Relaxed structures from a DFT study of the gas-phase ligand exchange RhCl3 + SiH2I2 → RhCl2I + SiH2ClI

They can include metastable forms and fragments. Learned potentials proposed many of the starting structures.

The products' complex (3 Cl, 2 H, 2 I, 1 Rh and 1 Si atoms, singlet), relaxed in ωB97X-D3(BJ):
9
pbc="F F F"
Rh 0.84 0.414 0.334
Cl 1.996 2.136 1.2
Cl 0.572 1.172 -1.748
Cl -1.944 -2.149 1.045
I 2.996 -0.781 -0.225
Si -1.269 -0.605 -0.079
H 0.295 -1.056 -0.231
H -1.886 -0.616 -1.406
I -1.599 1.484 1.11

The reactants' complex (3 Cl, 2 H, 2 I, 1 Rh and 1 Si atoms, singlet), relaxed in ωB97X-D3(BJ):
9
pbc="F F F"
Rh -1.13 -0.887 0.142
Cl -0.176 -0.914 -1.864
Cl -1.256 -3.101 0.384
Cl -3.233 -0.742 -0.59
I -0.976 1.822 0.163
Si 1.391 1.29 0.305
H 2.078 2.236 1.204
H 1.976 1.225 -1.041
I 1.325 -0.928 1.297
